{"compound": "Zn2SSe", "space_group": "No. 25", "system": "phosphorus substitutional on sulfur (site 1 of 3), 1 in 6", "method": "PET-MAD-S 1.6+D3(BJ) (machine-learned potential)", "substitutional energy [eV]": 2.31}
{"compound": "Rb6Li2Ag4Bi3Sb", "space_group": "No. 8", "method": "MACE-MPA-0 (machine-learned potential)", "remark": "doubtful: it relaxed to a cell whose proportions differ from the given one's by over 8%", "ΔEf [eV per atom]": -0.28}
{"compound": "CaMg3C4O12", "space_group": "No. 155", "system": "selenium substitutional on oxygen (site 2 of 3), 1 in 24", "method": "DFT (LDA)", "remark": "doubtful: it includes the strain energy of another functional's geometry", "substitutional energy [eV]": 6.09}
{"compound": "Hf2Al5Ga", "space_group": "No. 21", "method": "MACE-MPA-0 (machine-learned potential)", "K0 [GPa]": 116}